Q: What does TM give for Si1 Ta5 (space group R-3m)?
A: The formation energy is -0.11 eV/atom.
In experiments on Si1 Ta5 (phase not stated), the formation enthalpy is -135 kJ/mol (298 K).

Task: estimate the optB88-vdW result for As2 Ba1 Hf1 (space group P63/mmc).
Answer: volume 27.0 Å³/atom